DFT results

At the r²SCAN+D4 level, monoclinic AgC5N6H3 (No. 14) shows a D_calc of 2.72 g cm⁻³ and a decomposition energy (negative if stable) of 316 meV per atom.

At the r²SCAN+rVV10 level, BiNb6S8 (P-3) shows a D_calc of 6.31 g cm⁻³, a decomposition energy (negative if stable) of 62 meV per atom, a cohesive energy of 5.68 eV atom⁻¹ and a density of states at the Fermi energy of 0.31 per eV per atom.

At the r2SCAN meta-GGA level, tetragonal Bi2Rh6Cs3As4 (No. 139) shows a formation energy from the elements of -0.60 eV atom⁻¹.

At the r2SCAN meta-GGA level, rhombohedral PtReB (No. 166) shows a D_calc of 17.92 g cm⁻³, a cohesive energy of 6.69 eV atom⁻¹ and a density of states at the Fermi energy of 0.744 per eV per atom.

According to r²SCAN+rVV10, trigonal ZnNa4PCl3 (No. 164) has a V/N of 21.1 Å^3/atom.

According to r2SCAN meta-GGA, monoclinic WRb4O5 (No. 8) has a net magnetization of 0.00 Bohr magnetons per atom.

At the r2SCAN meta-GGA level, cubic GaIr2Mg (No. 225) shows a formation energy from the elements of -0.51 eV atom⁻¹.

At the r²SCAN+rVV10 level, tetragonal RhTa3H (No. 131) shows an ω_max(Γ) without LO-TO splitting of 1806 cm^-1, a minimum optical vibrational frequency of 73 cm^-1 and a H vibrational wavenumber (in phase with its own images) of 1473 cm^-1.

According to HSE06 hybrid DFT, Nb2O5 (P2/m) has a net magnetization of 0.00 Bohr magnetons per atom.

According to r2SCAN meta-GGA, hexagonal RhZr6Te2 (No. 189) has a D_calc of 7.69 g cm⁻³, a decomposition energy (negative if stable) of -38 meV per atom, a cohesive energy of 5.64 eV atom⁻¹ and a density of states at the Fermi energy of 0.60 per eV per atom.

As measured, CuBiS2 (Pnma) has a formation enthalpy of -138.2 kJ/mol (298 K, EMF). At the HSE06 hybrid DFT level, rhombohedral CuBiS2 (No. 166) shows a formation energy from the elements of -0.22 eV atom⁻¹.

According to HSE06 hybrid DFT, trigonal K4Li3Be3BF16 (No. 143) has a computed band-gap energy of 8.14 eV.